Relaxed structures from a DFT study of interstitial O near the interface of SiO2 on Si(110)

They can include metastable forms and reference structures, such as a clean host or a free molecule. Learned potentials proposed many of the starting structures, and made any amorphous part.

A periodic cell (H6O74Si152, charge +1, net moment 1 μB), relaxed in HSE06:
232
Lattice="10.8886 0 0 0 11.5491 0 -0.1241 0.8352 31.0585" pbc="T T T"
Si 1.525 0.319 0.631
Si 7.867 2.352 0.633
Si 1.495 4.121 0.558
O 7.732 11.104 0.58
Si 2.897 6.042 0.694
Si 7.974 6.138 0.655
Si 1.492 7.892 0.654
Si 2.749 9.873 0.729
Si 6.47 0.52 0.832
Si 2.883 2.246 0.774
Si 8.348 9.635 0.775
Si 6.642 4.276 0.876
Si 6.675 8.039 0.902
Si 9.473 2.205 2.422
Si 0.009 0.294 2.486
Si 0.014 4.109 2.453
Si 9.526 6.044 2.47
Si 0.088 7.892 2.576
Si 4.075 6.039 2.729
Si 9.665 9.822 2.668
Si 3.995 9.873 2.721
Si 5.322 0.245 2.807
Si 4.051 2.219 2.793
Si 5.408 4.126 2.819
Si 5.389 7.985 2.818
Si 1.291 0.289 4.501
Si 8.196 2.191 4.453
Si 1.284 4.126 4.483
Si 8.201 6.04 4.471
Si 8.213 9.882 4.542
Si 6.838 0.265 4.577
Si 2.639 2.206 4.623
Si 6.85 4.122 4.621
Si 2.68 6.017 4.593
Si 1.341 7.937 4.564
Si 6.843 7.97 4.626
Si 2.639 9.892 4.601
Si 9.505 2.196 6.422
Si 10.857 4.118 6.435
Si 9.504 6.051 6.44
Si -0.022 0.267 6.457
Si 5.447 0.263 6.482
Si 4.07 2.197 6.491
Si 5.453 4.107 6.508
Si 4.08 6.032 6.484
Si -0.021 7.959 6.479
Si 5.436 7.963 6.51
Si 4.063 9.901 6.483
Si 9.514 9.898 6.491
Si 1.35 0.276 8.38
Si 6.782 0.273 8.412
Si 2.717 2.191 8.407
Si 8.152 2.186 8.36
Si 1.345 4.123 8.359
Si 6.79 4.12 8.426
Si 2.717 6.037 8.396
Si 8.144 6.044 8.368
Si 1.352 7.972 8.397
Si 6.777 7.976 8.436
Si 2.718 9.89 8.415
Si 8.147 9.888 8.405
Si 4.061 2.2 10.333
Si 9.512 2.197 10.282
Si -0.015 4.12 10.283
Si 5.428 4.116 10.339
Si 4.065 6.052 10.324
Si 9.51 6.056 10.286
Si -0.005 7.967 10.325
Si 9.516 9.896 10.317
Si -0.01 11.813 10.307
Si 5.427 11.815 10.333
Si 5.429 7.969 10.363
Si 4.061 9.9 10.353
Si 2.688 2.192 12.239
Si 8.15 2.191 12.204
Si 1.336 4.134 12.213
Si 6.794 4.129 12.247
Si 2.706 6.049 12.237
Si 8.155 6.051 12.21
Si 8.167 9.892 12.243
Si 1.335 11.816 12.243
Si 6.793 11.814 12.243
Si 1.341 7.979 12.266
Si 6.791 7.987 12.289
Si 2.708 9.894 12.283
Si 4.074 2.185 14.13
Si 9.525 2.195 14.104
Si -0.02 4.122 14.132
Si 4.089 6.073 14.139
Si 9.505 6.064 14.129
Si 5.416 4.112 14.156
Si -0.013 7.975 14.199
Si 5.426 7.993 14.221
Si 4.042 9.906 14.235
Si 9.503 9.894 14.179
Si -0.016 11.814 14.17
Si 5.426 11.819 14.158
Si 8.214 2.202 16.032
Si 1.467 4.109 15.958
Si 2.72 6.069 16.029
Si 8.074 6.054 15.987
Si 2.778 2.163 16.071
Si 6.789 4.097 16.054
Si 8.082 9.906 16.057
Si 1.329 11.851 16.106
Si 6.789 11.858 16.065
Si 1.302 7.971 16.167
Si 6.708 7.993 16.206
Si 2.674 9.9 16.184
Si 9.503 5.941 17.806
Si 9.64 2.337 17.931
Si 0.18 4.198 17.859
Si 4.13 2.183 18.011
Si 5.462 4.111 18.009
Si 4.036 5.986 17.965
Si 10.676 7.964 18.008
Si 9.419 9.968 17.962
Si -0.046 11.827 18.038
Si 5.466 11.798 18.013
Si 5.28 7.944 18.174
Si 3.989 9.984 18.175
O 8.602 2.768 19.135
O 8.592 5.512 19.115
H 3.22 2.192 19.192
O 1.002 4.346 19.289
O 3.089 5.944 19.301
O 8.538 10.099 19.348
O 6.441 11.708 19.332
O 6.379 4.13 19.379
O 0.864 11.621 19.388
O 3.125 10.306 19.548
O 6.069 7.671 19.606
Si 7.96 4.143 19.713
Si 1.906 5.337 20.206
Si 0.282 7.928 20.297
Si 7.439 10.846 20.264
Si 1.759 10.677 20.358
O 1.055 9.278 20.736
O 1.041 6.573 20.775
H 9.847 7.945 20.942
Si 6.107 8.186 21.136
O 6.663 9.702 21.094
O 8.287 4.137 21.264
O 8.098 11.873 21.316
O 2.513 4.526 21.444
O 1.919 11.475 21.738
O 4.636 8.234 21.816
O 6.985 7.208 22.098
O 3.063 2.111 22.341
O 4.955 3.952 22.347
Si 3.357 3.688 22.508
Si 8.718 4.596 22.732
Si 7.715 0.819 22.809
O 6.626 2 22.783
O 9.18 6.154 22.802
Si 2.07 0.991 22.943
O 9.953 3.711 23.245
Si 8.108 7.274 23.282
Si 6.08 3.39 23.379
Si 4.468 8.341 23.425
O 8.427 8.866 23.431
O 0.71 1.698 23.464
O 9.045 1.264 23.577
O 7.355 4.367 23.597
O 7.033 11.161 23.603
O 3.224 9.277 23.799
Si 10.204 2.294 23.987
O 2.944 4.06 24.035
O 4.154 6.863 24.021
O 5.843 8.921 24.064
Si 7.255 9.705 24.215
O 2.716 11.791 24.226
H 0.398 9.248 24.695
O 0.827 10.102 24.666
O 5.326 3.217 24.812
O 7.856 6.867 24.849
Si 2.426 10.294 24.772
Si 3.889 3.77 25.326
Si 3.614 6.65 25.534
O 10.091 2.558 25.591
O 1.997 6.806 25.585
O 7.666 9.887 25.763
O 10.312 7.208 25.943
O 9.089 4.924 26.149
O 4.048 5.193 26.087
Si 8.835 6.519 26.095
O 3.191 2.67 26.266
O 2.942 10.091 26.297
O 4.292 7.811 26.415
H 6.854 12.18 26.55
Si 0.847 7.006 26.694
Si 9.434 3.468 26.756
Si 6.874 10.758 26.887
O 5.387 10.189 26.983
Si 4.089 9.268 27.083
O 8.087 2.847 27.421
O 8.142 7.074 27.442
O 1.295 1.305 27.593
O 1.267 8.262 27.615
Si 2.569 2.291 27.693
O 0.791 5.781 27.715
O 10.423 3.589 28.035
O 9.919 9.269 28.307
O 7.577 10.532 28.334
O 2.119 3.651 28.447
O 9.854 11.869 28.494
O 3.674 1.544 28.612
Si 0.744 4.471 28.622
O 7.316 5.006 28.71
O 3.872 8.942 28.661
Si 7.404 3.412 28.777
Si 7.414 6.597 28.79
Si 0.569 9.115 28.778
Si 0.547 12.062 28.784
O 5.885 2.885 28.861
O 5.923 7.217 28.884
Si 9.067 10.503 28.899
O 1.222 10.592 28.909
Si 4.699 2.179 29.675
Si 4.763 8.034 29.659
O 8.243 3.012 30.117
O 8.292 7.006 30.107
O 0.694 1.281 30.203
O 0.548 4.857 30.182
O 0.65 8.449 30.249
O 3.782 7.009 30.449
O 9.123 10.259 30.499
O 5.324 1.051 30.643
O 3.903 3.205 30.643
O 5.494 9.021 30.709
H 3.578 10.721 30.659
H 5.546 5.145 30.816

A periodic cell (H12O147Si304), relaxed in HSE06:
463
Lattice="10.8886 11.5491 0 -10.8886 11.5491 0 -0.1241 0.8352 31.0585" pbc="T T T"
Si 1.517 4.097 0.551
Si -2.91 6.177 0.647
O 7.68 11.042 0.563
Si 1.528 11.88 0.621
Si -2.967 13.702 0.635
Si 1.494 15.669 0.56
Si 2.861 6.049 0.695
Si 1.443 7.91 0.69
Si -8.149 9.866 0.745
Si 2.736 9.874 0.72
Si -9.383 11.851 0.653
Si 7.873 13.904 0.654
Si -2.937 17.578 0.662
Si 2.894 17.589 0.693
Si 1.484 19.431 0.656
Si 8.337 9.592 0.774
Si -2.828 9.966 0.824
Si -4.278 11.777 0.847
Si 6.471 12.061 0.845
Si -7.991 13.748 0.786
Si 2.887 13.803 0.781
Si 6.677 7.96 0.894
Si -4.204 8.091 0.88
Si -4.225 15.652 0.87
Si 6.652 15.844 0.878
Si -1.415 2.211 2.438
Si 0.019 4.114 2.445
Si -1.384 13.742 2.439
Si -0.01 0.292 2.497
Si -1.363 6.054 2.461
Si 0.027 11.851 2.497
Si 0.015 15.666 2.455
Si -1.374 17.579 2.471
Si 0 7.967 2.565
Si -1.34 9.918 2.626
Si 0.071 19.439 2.57
Si 4.064 6.034 2.714
Si -6.888 9.879 2.727
Si 3.993 9.873 2.709
Si 4.077 17.591 2.724
Si -1.241 21.367 2.667
Si -5.499 7.994 2.8
Si 5.377 7.981 2.802
Si -5.547 11.8 2.783
Si 5.32 11.798 2.815
Si -6.841 13.754 2.804
Si 4.057 13.772 2.794
Si -5.493 15.664 2.803
Si 5.409 15.685 2.816
Si 1.28 4.125 4.481
Si -2.693 6.048 4.467
Si 1.3 7.965 4.543
Si 8.199 9.88 4.543
Si -9.608 11.832 4.508
Si 1.303 11.832 4.509
Si -2.701 13.742 4.454
Si 8.188 13.748 4.463
Si 1.287 15.676 4.485
Si -2.701 17.587 4.472
Si 2.648 6.04 4.567
Si -4.05 7.974 4.615
Si 6.832 7.963 4.615
Si -8.259 9.896 4.596
Si -2.7 9.905 4.561
Si 2.639 9.894 4.594
Si -4.068 11.82 4.585
Si 6.837 11.812 4.582
Si -8.262 13.752 4.626
Si 2.638 13.761 4.62
Si -4.05 15.665 4.608
Si 6.849 15.675 4.62
Si 2.677 17.574 4.587
Si 1.335 19.483 4.557
Si -1.386 2.192 6.426
Si -0.04 4.123 6.431
Si -1.387 6.05 6.434
Si -1.386 13.742 6.419
Si -0.038 15.673 6.431
Si -1.39 17.595 6.435
Si -0.036 0.269 6.459
Si 4.058 6.039 6.462
Si -5.46 7.97 6.499
Si -0.032 7.968 6.478
Si 5.425 7.966 6.5
Si -6.833 9.898 6.477
Si -1.376 9.899 6.493
Si 4.063 9.896 6.476
Si -5.464 11.824 6.482
Si -0.027 11.824 6.455
Si 5.439 11.817 6.481
Si -6.833 13.749 6.494
Si 4.07 13.746 6.488
Si -5.457 15.668 6.493
Si 5.446 15.664 6.505
Si 4.078 17.581 6.478
Si -0.031 19.511 6.473
Si -1.382 21.439 6.487
Si -2.752 13.744 8.35
Si 1.339 4.122 8.354
Si 2.706 6.044 8.386
Si -2.755 6.05 8.36
Si -4.115 7.974 8.424
Si 1.351 7.97 8.388
Si 6.771 7.969 8.425
Si -8.181 9.894 8.407
Si -2.754 9.897 8.399
Si 2.71 9.896 8.405
Si 8.134 9.89 8.398
Si -9.543 11.819 8.376
Si -4.114 11.822 8.402
Si 1.35 11.822 8.374
Si 6.779 11.818 8.407
Si -8.188 13.747 8.406
Si 2.71 13.746 8.4
Si 8.14 13.741 8.357
Si -4.111 15.669 8.41
Si 1.344 15.669 8.352
Si 6.787 15.667 8.42
Si -2.757 17.596 8.361
Si 2.709 17.592 8.388
Si 1.349 19.516 8.387
Si -1.379 2.193 10.273
Si -0.027 4.126 10.274
Si 4.061 6.047 10.311
Si -1.383 6.054 10.273
Si -0.014 7.973 10.312
Si -6.829 9.894 10.339
Si -1.376 9.895 10.305
Si 4.06 9.895 10.339
Si -10.91 11.816 10.297
Si -5.472 11.819 10.322
Si -0.02 11.819 10.294
Si 5.418 11.819 10.325
Si -6.833 13.745 10.325
Si -1.382 13.744 10.268
Si 4.059 13.745 10.324
Si -5.472 15.67 10.325
Si -0.025 15.673 10.271
Si 5.419 15.67 10.329
Si -1.383 17.6 10.273
Si 4.063 17.597 10.313
Si -0.014 19.518 10.311
Si -1.377 21.439 10.305
Si -5.467 7.974 10.35
Si 5.42 7.972 10.351
Si 1.331 4.13 12.2
Si -2.741 6.054 12.197
Si 2.697 6.051 12.223
Si 1.338 7.975 12.25
Si -2.728 9.895 12.229
Si 8.159 9.893 12.228
Si -9.557 11.81 12.229
Si -4.098 11.809 12.226
Si 1.332 11.813 12.228
Si 6.792 11.808 12.23
Si -8.212 13.744 12.226
Si -2.746 13.742 12.19
Si 2.68 13.744 12.225
Si 8.142 13.742 12.191
Si -4.099 15.673 12.231
Si 1.332 15.679 12.198
Si 6.791 15.674 12.234
Si -2.742 17.601 12.198
Si 2.698 17.6 12.223
Si 1.337 19.523 12.249
Si -4.099 7.983 12.271
Si 6.788 7.981 12.272
Si -8.189 9.896 12.266
Si 2.7 9.898 12.266
Si -1.365 2.19 14.087
Si -0.027 4.123 14.118
Si -1.386 6.061 14.112
Si 4.083 6.068 14.124
Si -5.47 11.82 14.137
Si 5.421 11.819 14.142
Si -6.82 13.73 14.113
Si -1.366 13.739 14.088
Si 4.073 13.73 14.113
Si -5.481 15.661 14.137
Si -0.026 15.672 14.116
Si 5.411 15.661 14.14
Si -1.387 17.608 14.113
Si 4.086 17.617 14.123
Si -5.469 7.994 14.203
Si -0.018 7.975 14.182
Si 5.418 7.992 14.203
Si -6.849 9.901 14.214
Si -1.387 9.889 14.163
Si 4.04 9.901 14.215
Si -0.021 11.814 14.154
Si -0.019 19.522 14.182
Si -1.389 21.436 14.162
Si -0.024 23.362 14.153
Si 1.462 4.105 15.944
Si 1.465 15.654 15.94
Si -2.816 6.053 15.973
Si 2.715 6.067 16.018
Si -2.812 9.905 16.041
Si 8.075 9.901 16.041
Si -4.104 11.853 16.043
Si 6.787 11.851 16.05
Si -2.68 13.749 16.015
Si 8.211 13.748 16.014
Si -4.102 15.641 16.034
Si 6.789 15.641 16.038
Si -2.819 17.602 15.974
Si 2.717 17.616 16.015
Si 1.3 7.967 16.147
Si -9.564 11.846 16.089
Si 1.331 11.848 16.089
Si -8.118 13.712 16.051
Si 2.776 13.713 16.053
Si 1.299 19.514 16.147
Si -4.184 7.987 16.187
Si 6.701 7.985 16.189
Si -8.223 9.897 16.162
Si 2.67 9.898 16.165
Si 0.177 4.194 17.845
Si -1.386 5.936 17.789
Si 0.173 15.744 17.835
Si -1.39 17.485 17.791
Si -1.251 2.331 17.91
Si -1.472 9.971 17.941
Si -1.252 13.882 17.911
Si 4.036 17.528 17.949
Si -1.476 21.51 17.944
Si 4.032 5.976 17.954
Si -0.218 7.965 17.989
Si -5.432 11.794 17.984
Si -0.044 11.826 18.019
Si 5.463 11.792 17.996
Si -6.764 13.729 17.989
Si 4.13 13.728 17.993
Si -5.428 15.654 17.985
Si 5.464 15.655 17.991
Si -0.214 19.509 17.993
Si -0.052 23.37 18.02
Si -6.907 9.979 18.148
Si -5.614 7.94 18.152
Si 5.274 7.936 18.158
Si 3.986 9.978 18.155
O -2.296 5.509 19.102
O -2.281 14.312 19.128
O 8.599 14.309 19.119
O -2.293 17.056 19.109
H -7.665 13.739 19.178
H 3.225 13.74 19.179
O 0.997 4.338 19.282
O 3.101 5.917 19.304
O -2.344 10.116 19.337
O 8.53 10.087 19.336
O -4.466 11.701 19.312
O 6.429 11.698 19.326
O 0.995 15.89 19.27
O 3.098 17.476 19.295
O -10.036 11.612 19.378
O 0.858 11.619 19.38
O -4.511 15.671 19.36
O 6.379 15.676 19.369
O -7.765 10.306 19.531
O 3.124 10.303 19.535
O -4.822 7.675 19.589
O 6.064 7.663 19.596
Si -2.927 4.137 19.69
Si -2.931 15.685 19.694
Si 1.901 5.329 20.197
Si 7.431 10.833 20.248
Si -3.456 10.855 20.24
Si 1.903 16.875 20.186
Si 0.278 7.925 20.271
Si -9.132 10.67 20.338
Si 1.756 10.671 20.34
Si 0.285 19.47 20.276
O 1.052 9.273 20.723
O 1.061 20.818 20.726
O 1.041 6.573 20.757
O 1.046 18.115 20.761
H -1.04 7.941 20.928
H -1.032 19.487 20.935
Si -4.78 8.191 21.114
Si 6.101 8.176 21.122
O -4.214 9.702 21.081
O 6.657 9.691 21.089
O -2.588 4.127 21.243
O -2.816 11.901 21.29
O 8.093 11.856 21.306
O -2.621 15.681 21.253
O 2.495 16.051 21.427
O 2.485 4.526 21.457
O -8.97 11.47 21.721
O 1.921 11.461 21.728
O -6.251 8.244 21.799
O 4.627 8.218 21.803
O -3.909 7.21 22.083
O -3.914 18.75 22.095
O -7.835 13.658 22.339
O 4.944 15.488 22.318
O 3.058 13.643 22.353
O -5.959 15.513 22.36
Si -7.555 15.237 22.516
Si 3.347 15.224 22.49
Si -2.171 4.592 22.71
Si -2.184 16.141 22.716
O -1.713 6.151 22.79
Si -3.201 12.376 22.787
Si 7.707 12.358 22.793
O 6.618 13.539 22.76
O -4.295 13.554 22.799
O -1.717 17.697 22.796
Si -8.83 12.533 22.927
Si 2.055 12.522 22.937
O -0.942 3.71 23.242
O -0.952 15.251 23.229
Si -2.79 7.266 23.271
Si 6.077 14.935 23.346
Si -2.791 18.813 23.28
O 0.695 1.688 23.444
Si -6.426 8.342 23.406
Si 4.45 8.336 23.408
O -2.464 8.857 23.434
O 0.686 13.23 23.434
Si -4.828 14.953 23.387
O -2.475 20.406 23.436
O -3.882 11.148 23.548
O -3.542 4.366 23.563
O 7.026 11.157 23.599
O -1.873 12.81 23.568
O 9.032 12.812 23.565
O -3.545 15.921 23.588
O -7.664 9.283 23.784
O 3.216 9.286 23.774
Si -0.694 2.289 23.977
O 2.916 4.04 24.05
O 4.112 6.868 24.019
O 5.827 8.915 24.047
Si -0.701 13.833 23.968
O 2.946 15.613 24.016
O 4.132 18.414 23.995
O -5.049 8.909 24.054
Si -3.643 9.708 24.189
Si 7.237 9.698 24.208
O -8.193 11.788 24.218
O 2.675 11.777 24.236
H 0.403 9.192 24.647
O 0.814 21.635 24.633
O 0.808 10.058 24.659
H 0.387 20.78 24.677
O -3.05 6.849 24.835
Si -8.478 10.288 24.756
Si 2.404 10.271 24.768
O -5.573 14.808 24.828
O 5.334 14.773 24.785
O -3.042 18.401 24.847
Si -7.021 15.333 25.344
Si 3.899 15.325 25.301
Si 3.605 6.693 25.549
Si 3.597 18.2 25.51
O -0.8 2.543 25.582
O -0.792 14.094 25.572
O 1.979 18.347 25.572
O 2.005 6.958 25.656
O -3.247 9.944 25.735
O 7.631 9.874 25.762
O -0.592 7.153 25.927
O -0.595 18.748 25.943
O -1.835 4.894 26.14
O 3.985 5.218 26.093
Si -2.078 6.49 26.082
O -1.8 16.453 26.139
O 4.048 16.748 26.063
Si -2.068 18.046 26.095
O 3.222 14.22 26.245
O 2.919 10.043 26.292
O -7.975 10.08 26.284
H -4.247 12.237 26.278
O -7.674 14.224 26.306
O -6.614 7.811 26.388
O 4.369 7.831 26.39
H 6.878 12.191 26.532
Si 0.809 7.038 26.736
Si -1.446 14.997 26.747
Si 0.833 18.548 26.688
Si -1.443 3.454 26.756
Si -4.1 10.868 26.772
Si 6.868 10.772 26.884
O -5.527 10.182 26.952
O 5.362 10.248 26.994
Si -6.821 9.261 27.069
Si 4.103 9.271 27.079
O -2.748 7.071 27.428
O -2.789 14.364 27.404
O -2.769 18.582 27.444
O 8.12 14.374 27.453
O -9.563 12.847 27.617
O 1.354 12.854 27.571
O 1.256 19.805 27.605
O 0.885 5.769 27.702
O 1.013 8.312 27.692
Si -8.275 13.814 27.737
Si 2.609 13.855 27.679
O 0.777 17.326 27.708
O -0.419 3.603 28.002
O -0.449 15.121 28.018
O -3.389 10.875 28.221
O 7.578 10.54 28.323
O -0.976 20.812 28.3
O -1.017 12.031 28.381
O 2.138 15.216 28.415
O 2.16 3.619 28.505
O -1.191 9.433 28.532
O 9.864 11.861 28.484
Si 0.79 4.464 28.621
O -7.022 8.926 28.643
O 3.872 8.902 28.641
O -7.17 13.03 28.626
O 3.713 13.118 28.599
Si 0.752 16.013 28.614
O -3.535 5.005 28.704
O -3.541 16.497 28.722
Si -3.47 6.599 28.787
Si -10.334 12.051 28.794
Si 0.55 12.124 28.762
Si -3.463 14.902 28.777
Si 7.434 14.961 28.8
Si -3.486 18.092 28.798
Si 0.562 20.653 28.777
O -4.97 7.201 28.868
Si 0.372 9.187 28.869
O 1.125 10.619 28.931
Si -1.952 10.812 28.902
O -4.983 14.384 28.86
O 5.911 14.449 28.885
O -4.99 18.687 28.885
Si -1.822 22.05 28.896
O 1.222 22.126 28.904
Si -6.127 8.023 29.649
Si 4.756 7.992 29.652
Si -6.108 13.603 29.7
Si 4.71 13.753 29.688
O -2.592 7.022 30.094
O -2.614 14.46 30.097
O 8.271 14.566 30.138
O -2.613 18.508 30.112
O 0.56 4.858 30.172
O -10.203 12.812 30.215
O 0.705 12.883 30.185
O 0.557 16.391 30.172
O 0.645 19.987 30.244
O 0.498 8.517 30.329
O 3.75 7.001 30.446
O 3.778 18.555 30.44
O -2.063 10.896 30.504
O -1.769 21.803 30.492
H 3.556 10.69 30.641
O -5.379 12.45 30.565
O 3.893 14.78 30.632
O -5.389 9.019 30.679
O 5.513 8.976 30.683
H -7.33 10.731 30.665
O 5.307 12.62 30.661
O -6.908 14.576 30.712
H -5.308 16.561 30.798
H 5.563 16.695 30.81
